{"formula": "the gas-phase dissociative electron attachment e⁻ + SnMe3Br → SnMe2Br + CH3⁻", "xc": "r2SCAN-D4//ωB97X-D3(BJ)", "remark": "not checked against measurements", "thermochemical threshold energy at 0 K [eV]": 2.75}
{"formula": "gas-phase dissociative ionization e⁻ + CF3OCHF2 → CF3O⁺ (much stretched) + CHF2 + 2 e⁻", "case": "parent molecule: difluoromethyl trifluoromethyl ether", "xc": "CCSD(T)//ωB97X-D3(BJ)", "remark": "DFT may falsely share the charge between the ion's pieces", "thermochemical threshold energy at 0 K [eV]": 17.37}
{"formula": "gas-phase dissociative electron attachment e⁻ + 2-C5F8 → CF3CCCF2CF2 + F⁻", "case": "parent molecule: octafluoro-2-pentyne", "xc": "ωB97M-V//ωB97X-D3(BJ)", "remark": "not checked against measurements", "thermochemical threshold energy at 0 K [eV]": 2.01}
{"formula": "gas-phase ion-pair formation e⁻ + AlMe2Cl → AlMeCl⁺ + CH3⁻ + e⁻", "xc": "CCSD(T)//ωB97X-D3(BJ)", "remark": "not checked against measurements", "thermochemical threshold energy at 0 K [eV]": 10.44}
{"formula": "the gas-phase dissociative ionization e⁻ + VO2Br → VO2⁺ + Br + 2 e⁻", "xc": "PBE0-D3(BJ)//ωB97X-D3(BJ)", "remark": "not checked against measurements", "thermochemical threshold energy at 0 K [eV]": 12.32}
{"formula": "gas-phase ion-pair formation e⁻ + Si(OMe)3(O2CH) → Si(OMe)3⁺ + O2CH⁻ + e⁻", "xc": "B2GP-PLYP-D3(BJ)//ωB97X-D3(BJ)", "remark": "not checked against measurements", "thermochemical threshold energy at 0 K [eV]": 7.99}
{"formula": "the gas-phase dissociative ionization e⁻ + Si2H5Cl → SiH3SiHCl⁺ + H + 2 e⁻", "case": "parent molecule: chlorodisilane", "xc": "ωB97M-V//ωB97X-D3(BJ)", "remark": "not checked against measurements", "thermochemical threshold energy at 0 K [eV]": 11.03}
{"formula": "dissociative electron attachment to gas-phase GeCl2(NH2)2 forming NH2⁻ and GeCl2(NH2)", "xc": "ωB97M-V//ωB97X-D3(BJ)", "remark": "not checked against measurements", "thermochemical threshold energy at 0 K [eV]": 2.93}
{"formula": "electron-impact ion-pair formation from gas-phase PbF2 giving PbF⁺ and F⁻", "xc": "PBE0-D3(BJ)//ωB97X-D3(BJ)", "remark": "not checked against measurements", "thermochemical threshold energy at 0 K [eV]": 8.67}
{"formula": "gas-phase dissociative ionization e⁻ + SbH2Me → SbHMe⁺ + H + 2 e⁻", "xc": "ωB97M-V//ωB97X-D3(BJ)", "remark": "not checked against measurements", "thermochemical threshold energy at 0 K [eV]": 10.77}
{"formula": "gas-phase ion-pair formation e⁻ + TaF5(NCMe) → TaF5⁻ + MeCN⁺ + e⁻", "case": "NCMe: acetonitrile", "xc": "r2SCAN-D4//ωB97X-D3(BJ)", "remark": "not checked against measurements", "thermochemical threshold energy at 0 K [eV]": 11.61}
{"formula": "dissociative electron attachment to gas-phase SiF(OH)2 forming OH⁻ and SiF(OH)", "xc": "B2GP-PLYP-D3(BJ)//ωB97X-D3(BJ)", "remark": "not checked against measurements", "thermochemical threshold energy at 0 K [eV]": 1.67}
{"formula": "electron-impact polar dissociation of AlF gas to F⁻ + Al⁺", "xc": "ωB97M-V//ωB97X-D3(BJ)", "remark": "not checked against measurements", "thermochemical threshold energy at 0 K [eV]": 9.34}
{"formula": "gas-phase ion-pair process e⁻ + SnCl(OH) → SnCl⁺ + OH⁻ + e⁻", "xc": "ωB97M-V//ωB97X-D3(BJ)", "remark": "not checked against measurements", "thermochemical threshold energy at 0 K [eV]": 9.43}
{"formula": "gas-phase dissociative ionization e⁻ + InMe2(Me-amd) → InMe(Me-amd)⁺ + CH3 + 2 e⁻", "case": "Me-amd: N,N'-dimethylacetamidinato", "xc": "PBE0-D3(BJ)//ωB97X-D3(BJ)", "remark": "not checked against measurements", "thermochemical threshold energy at 0 K [eV]": 8.08}
{"formula": "the gas-phase dissociative ionization e⁻ + IrBr(CO)3 → Ir(CO)3 + Br⁺ + 2 e⁻", "xc": "ωB97M-V//ωB97X-D3(BJ)", "remark": "not checked against measurements", "thermochemical threshold energy at 0 K [eV]": 15.20}